First-principles data

HSE12s run on hexagonal diamond Si (space group P63/mmc), (10-11) surface, 10.3 Å film, hydrogen-capped finished: ionization energy = 5.02 eV
DFT (PBEsol) run on Ag2BiSbSe4 (space group Imma), (110) surface, 14.3 Å film finished: ionization energy = 4.28 eV
mTASK run on ZrTeSe4 (space group No. 10), nanosheet, 2 monolayers finished: ionization energy = 5.65 eV
HSE06 hybrid DFT run on ordered Mg0.4Cd0.6Se0.6Te0.4(11-20) slab (space group No. 160), film 6.6 angstroms in thickness finished: ionization energy = 6.06 eV
DFT (PBEsol) run on PbB2Se4(100) slab (space group No. 97), film 3.7 angstroms in thickness finished: ionization energy = 5.22 eV
DFT (PBEsol) run on ordered Mg0.2Cd0.4Hg0.4Te(010) slab (space group No. 44), film 9.2 angstroms in thickness finished: ionization energy = 5.19 eV
r2SCAN meta-GGA run on Sr2AsCl(11-20) slab (space group No. 166), film 6.7 angstroms in thickness finished: ionization energy = 3.38 eV
r2SCAN meta-GGA run on NaCuZrTe3(100) slab (space group No. 62), film 14.7 angstroms in thickness finished: ionization energy = 3.64 eV
DFT (PBEsol) run on ordered Sn0.5Ge0.5Se0.5Te0.5(11-20) slab (space group No. 160), film 6.3 angstroms in thickness finished: ionization energy = 4.54 eV
DFT-LDA run on ordered Hg0.2Zn0.8S0.4Te0.6(010) slab (space group No. 8), film 4.1 angstroms in thickness finished: ionization energy = 5.76 eV
rev-vdW-DF2+U+SOC run on Ta2VO6(010) slab (space group No. 12), film 3.7 angstroms in thickness finished: ionization energy = 4.86 eV
r²SCAN+D3(BJ)-ATM run on Rb3Li2I5 (space group Immm), (010) surface, 9.1 Å film finished: ionization energy = 5.46 eV
DFT (PBEsol) run on Ga2Si2O7 (space group C2/m), (110) surface, 4.8 Å film finished: ionization energy = 7.75 eV
HISS+SOC run on HfTiSnS6, neutral Ti-on-Hf antisite defect in a sheet, 36-atom supercell finished: ionization energy = 7.35 eV
r2SCAN meta-GGA run on LiC2HO2(010) slab (space group No. 2), film 9.4 angstroms in thickness finished: ionization energy = 6.59 eV
rev-vdW-DF2 run on BaAsF(010) slab (space group No. 12), film 8.9 angstroms in thickness finished: ionization energy = 2.60 eV